DFT results

At the r²SCAN+rVV10 on r²SCAN geometries level, one impact of a neutral 5 eV F atom on (2×1)-reconstructed silicon (100) surface with one chlorine atom bonded to each dimer atom (0° incidence, line of flight 1.91 Å from Si located 1.2 Å under the top and 0.14 Å from Si located 2.5 Å under the top, surface temperature 0 K, at the frame of greatest force on the projectile) (remark: not checked against measurements; one trajectory, not a mean) shows a potential energy U, with U = 0 for the slab at rest and the projectile infinitely far away of 2.12 eV.

At the DFT-r2SCAN level, an O atom (bonded to 4 Zn; 3.46 Å from the defect) at an O vacancy (charge 0; the missing O was bonded to 1 In and 2 Zn; nearest metals In at 1.3 Å, Zn at 1.7 Å, Zn at 2.7 Å, Zn at 2.8 Å and Zn at 3.2 Å) in amorphous mixed oxide of indium, gallium and zinc in the atomic proportions 5:1:6 (remark: such values missed their lab check; a learned potential made the glass; includes a lasting rearrangement of the glass) shows an electric quadrupole coupling constant C_Q of the O-17 nucleus of 1.75 MHz and a quadrupole asymmetry parameter η of 0.50.

At the r²SCAN on HSE06 geometries level, a fluorine–vacancy defect pair (F$_{O}$–V$_{Mg}$) in MgO (charge +2, spin 3/2, about C2v symmetry, nucleus: O with 5 Mg at 2.14 to 2.25 Å, with the most spin, mean of 2 alike) (remark: HSE06, which gave the structure, may spread the hole too far) shows a ¹⁷O C$_{Q}$ of -10.8 MHz and a ∫(ρ↑ − ρ↓) dV over the atom's Voronoi cell of 0.607 electrons.

At the r²SCAN on HSE06 geometries level, a fluorine–fluorine defect pair (F$_{O}$–F$_{O}$) in polar orthorhombic HfO$_{2}$ (Pca2$_{1}$) (charge -1, spin 1/2, on the O site with 3 Hf at a mean 2.10 Å and the O site with 4 Hf at a mean 2.18 Å, about C1 symmetry, nucleus: Hf with 6 O at 2.09 to 2.26 Å, 3.19 Å from the atom with the most spin) (remark: hardly checked against measurements for such a metal; this charge is never the stable one; the electron may be partly the host's own; the orbital term is left out, and may be large; the isotropic part lacks core polarization) shows an A$_{iso}$(¹⁷⁷Hf) of -35.0 MHz and a ¹⁷⁷Hf anisotropic hyperfine parameter b (A∥ = a + 2b) of 5.78 MHz.

At the transition-state theory on rev-vdW-DF2//r²SCAN+rVV10 level, the reaction C(CH3)3* → H* + CH2C(CH3)2(g) (β-hydride elimination; the group's β H atom goes to a surface Ga atom that is two bonds from its site) at the two atoms of one dimer (Ga-C(CH3)3 and bare As) on otherwise clean GaAs(001)-c(4×4)α (the dimer is the middle one of its block, 1.28 nm² cell) (remark: not checked against measurements) shows a log₁₀ of the first-order rate constant for barrier crossing at 400 °C, in s⁻¹ of 1.1, a log₁₀ of the first-order rate constant for barrier crossing at 550 °C, in s⁻¹ of 3.3 and a log₁₀ of the first-order rate constant for barrier crossing at 700 °C, in s⁻¹ of 4.9.

According to rev-vdW-DF2, the band of the bend of OH bonded to Si (mixed with the Si-O stretch of OH bonded to Si; motion of the slab's own bonds; one mode per cell) at the reacting site before the step O-H* + Ru(EtCp)(dmpd) → O-Ru(EtCp)* + Hdmpd (dmpd = 2,4-dimethylpentadienyl) on α-cristobalite SiO$_{2}$(101) surface with 4.9 single silanol groups per nm² (slab model with a cell area of 1.6 nm²) (remark: not checked against measurements) has a surface-normal component of the infrared intensity per cell of 11 km/mol.

At the r²SCAN+rVV10//rev-vdW-DF2 level, adsorbed SiH$_{2}$I$_{2}$ on NiSi(111) (mixed Ni/Si termination, CO precoverage 8.6 nm⁻²) (periodic surface cell of 1.16 square nanometres) (remark: the same calculation in rev-vdW-DF2 missed its lab check on clean surfaces; the surface itself rearranges; it may split as it lands; an adsorbed state may be short-lived; the clean surface was searched harder than the layer; it binds differently on the clean surface) shows a coverage-induced change in adsorption energy from the clean surface (positive if weaker) of 0.25 eV.

According to transition-state theory on r²SCAN+rVV10, the etch step (*Ge)2(*GeH)Ge(OH) + HF(g) → (*Ge)2(*GeH)GeF + H2O(g) (HF replacing OH) on slab of Ge(100)-(2×1) with one OH and one H bonded to every dimer, OH lining one side of the row and H the other (at the Ge whose 1.80 Å bond ruptures, initially bound to O at 1.80 Å and to Ge at 2.44, 2.45 and 2.52 Å, lateral cell area 1.28 nm²) (remark: this method missed its lab check on barriers) has a base-10 logarithm of the reaction rate in s⁻¹ per unoccupied site, starting from the gaseous reactant at 1 Torr and 250 °C of 4.1, a base-10 logarithm of the reaction rate in s⁻¹ per unoccupied site, starting from the gaseous reactant at 1 Torr and 600 °C of 3.2, a log₁₀ of the surface reaction rate constant k (s⁻¹) from the adsorbed state at 25 °C of 2.9, a log₁₀ of the surface reaction rate constant k (s⁻¹) from the adsorbed state at 250 °C of 6.8 and a log₁₀ of the surface reaction rate constant k (s⁻¹) from the adsorbed state at 600 °C of 8.9.